{"formula": "ZrInMnF7", "sg": "Cmcm, No. 63", "xc": "r²SCAN+U", "nearest neighbours (Zr–F) [Å]": 2.03, "nearest neighbours (Mn–F) [Å]": 2.12, "nearest neighbours (In–F) [Å]": 2.90}
{"formula": "V12FePt3", "sg": "Pmmm", "xc": "r2SCAN", "nearest neighbours (V–V) [Å]": 2.30, "nearest neighbours (V–Fe) [Å]": 2.60, "nearest neighbours (V–Pt) [Å]": 2.66}
{"formula": "LaCuSnS3", "sg": "P21/m", "xc": "r2SCAN", "nearest neighbours (Cu–S) [Å]": 2.26, "nearest neighbours (Sn–S) [Å]": 2.64, "nearest neighbours (La–S) [Å]": 2.89}
{"formula": "PdNi3La2Sb4", "sg": "P-4m2, No. 115", "xc": "r2SCAN", "nearest neighbours (Ni–Sb) [Å]": 2.52, "nearest neighbours (Pd–Sb) [Å]": 2.65, "nearest neighbours (La–Ni) [Å]": 3.35}
{"formula": "MnLiCs2Br6", "sg": "P-3m1, No. 164", "xc": "r²SCAN+U+rVV10", "nearest neighbours (Mn–Br) [Å]": 2.59, "nearest neighbours (Li–Br) [Å]": 2.69, "nearest neighbours (Cs–Br) [Å]": 3.72}
{"formula": "FeZrAs", "sg": "I4/mmm, No. 139", "xc": "r2SCAN", "nearest neighbours (Fe–As) [Å]": 2.58, "nearest neighbours (Zr–As) [Å]": 2.73}
{"formula": "C14H8N2O8", "sg": "Aea2", "xc": "r²SCAN+rVV10", "nearest neighbours (H–O) [Å]": 1.00, "nearest neighbours (C–H) [Å]": 1.08, "nearest neighbours (C–O) [Å]": 1.22, "nearest neighbours (C–N) [Å]": 1.33, "nearest neighbours (C–C) [Å]": 1.38}
{"formula": "InCuCa", "sg": "Pnma, No. 62", "xc": "r2SCAN", "nearest neighbours (Cu–In) [Å]": 2.72, "nearest neighbours (Ca–Cu) [Å]": 3.09}
{"formula": "Ce3PdIn11", "sg": "P4/mmm", "xc": "r2SCAN", "nearest neighbours (Pd–In) [Å]": 2.80, "nearest neighbours (In–In) [Å]": 3.00, "nearest neighbours (Ce–In) [Å]": 3.28}
{"formula": "In2RuCe", "sg": "Cmcm, No. 63", "xc": "r2SCAN", "nearest neighbours (Ce–Ru) [Å]": 2.20, "nearest neighbours (Ru–In) [Å]": 2.87}
{"formula": "InCo4Ti3", "sg": "R-3m, No. 166", "xc": "r2SCAN", "nearest neighbours (Ti–Co) [Å]": 2.48, "nearest neighbours (Co–In) [Å]": 2.65}
{"formula": "Pd6RuV2", "sg": "C2/m, No. 12", "xc": "r2SCAN", "nearest neighbours (V–Ru) [Å]": 2.62, "nearest neighbours (V–Pd) [Å]": 2.63, "nearest neighbours (Pd–Pd) [Å]": 2.65}
{"formula": "ScTe3", "sg": "P2_1/m, No. 11", "xc": "r²SCAN+rVV10", "nearest neighbours (Te–Te) [Å]": 2.72, "nearest neighbours (Sc–Te) [Å]": 2.91}
{"formula": "SrLa2", "sg": "P-3m1", "xc": "r2SCAN", "nearest neighbours (La–La) [Å]": 3.71, "nearest neighbours (Sr–Sr) [Å]": 3.93}
{"formula": "Zr3CoIr", "sg": "C2/m", "xc": "r2SCAN", "nearest neighbours (Co–Co) [Å]": 2.19, "nearest neighbours (Zr–Co) [Å]": 2.46, "nearest neighbours (Zr–Ir) [Å]": 2.67}
{"formula": "VMo2Si6", "sg": "C222", "xc": "r2SCAN", "nearest neighbours (Si–Si) [Å]": 2.49, "nearest neighbours (V–Si) [Å]": 2.50, "nearest neighbours (Mo–Si) [Å]": 2.54}
{"formula": "Sn2CrTi6", "sg": "P-62m, No. 189", "xc": "r2SCAN", "nearest neighbours (Ti–Cr) [Å]": 2.51, "nearest neighbours (Ti–Sn) [Å]": 2.91}
{"formula": "RbNpS2O8", "sg": "P2_1/c, No. 14", "xc": "r²SCAN+U", "nearest neighbours (S–O) [Å]": 1.47, "nearest neighbours (Np–O) [Å]": 2.45, "nearest neighbours (Rb–O) [Å]": 3.03}
{"formula": "ZnAgBa2", "sg": "P4/mmm, No. 123", "xc": "r2SCAN", "nearest neighbours (Ba–Ag) [Å]": 3.53, "nearest neighbours (Ba–Zn) [Å]": 3.53}
{"formula": "CuCa3Sr", "sg": "Pm-3m, No. 221", "xc": "r2SCAN", "nearest neighbours (Ca–Cu) [Å]": 2.89, "nearest neighbours (Sr–Ca) [Å]": 4.09}
{"formula": "Rb5H3Cl2", "sg": "C2/m, No. 12", "xc": "r²SCAN+rVV10", "nearest neighbours (Rb–H) [Å]": 2.79, "nearest neighbours (Rb–Cl) [Å]": 3.32}
{"formula": "Hg3Eu", "sg": "P6_3/mmc, No. 194", "xc": "r2SCAN", "nearest neighbours (Hg–Hg) [Å]": 3.18, "nearest neighbours (Eu–Hg) [Å]": 3.29}
{"formula": "SnPbLi2Cl6", "sg": "R3, No. 146", "xc": "r²SCAN+rVV10", "nearest neighbours (Li–Cl) [Å]": 2.44, "nearest neighbours (Sn–Cl) [Å]": 2.71, "nearest neighbours (Pb–Cl) [Å]": 2.82}
{"formula": "V5Ga5Al2", "sg": "C2/m", "xc": "r2SCAN", "nearest neighbours (V–V) [Å]": 2.59, "nearest neighbours (V–Ga) [Å]": 2.60, "nearest neighbours (V–Al) [Å]": 2.62, "nearest neighbours (Ga–Al) [Å]": 2.63}
{"formula": "Pu3SrK4O12", "sg": "Im-3m, No. 229", "xc": "r2SCAN", "nearest neighbours (Pu–O) [Å]": 1.89, "nearest neighbours (Sr–O) [Å]": 2.41, "nearest neighbours (K–O) [Å]": 3.04}
{"formula": "Bi3TlO4Cl2", "sg": "Amm2, No. 38", "xc": "r²SCAN+rVV10", "nearest neighbours (Bi–O) [Å]": 2.20, "nearest neighbours (Tl–O) [Å]": 2.65, "nearest neighbours (Bi–Cl) [Å]": 3.21, "nearest neighbours (Tl–Cl) [Å]": 3.29}
{"formula": "MnSi3P3", "sg": "P21", "xc": "r2SCAN", "nearest neighbours (Si–P) [Å]": 2.24, "nearest neighbours (Mn–P) [Å]": 2.28, "nearest neighbours (Mn–Si) [Å]": 2.32}
{"formula": "MgTaVO6", "sg": "P42nm", "xc": "r2SCAN", "nearest neighbours (V–O) [Å]": 1.85, "nearest neighbours (Ta–O) [Å]": 1.94, "nearest neighbours (Mg–O) [Å]": 2.05}
{"formula": "LaSCl", "sg": "P2_1/c, No. 14", "xc": "r²SCAN+rVV10", "nearest neighbours (La–S) [Å]": 2.85, "nearest neighbours (La–Cl) [Å]": 2.94}
{"formula": "Pu4YO10", "sg": "I4/m, No. 87", "xc": "r²SCAN+U", "nearest neighbours (Pu–O) [Å]": 2.30, "nearest neighbours (Y–O) [Å]": 2.36}
{"formula": "Ga3Nb2Ti4C3", "sg": "C2/c, No. 15", "xc": "r2SCAN", "nearest neighbours (Ti–C) [Å]": 2.11, "nearest neighbours (Nb–C) [Å]": 2.15, "nearest neighbours (Ti–Ga) [Å]": 2.80}
{"formula": "RuOBrCl", "sg": "Imm2, No. 44", "xc": "r²SCAN+rVV10", "nearest neighbours (Ru–O) [Å]": 1.84, "nearest neighbours (Ru–Cl) [Å]": 2.42, "nearest neighbours (Ru–Br) [Å]": 2.51}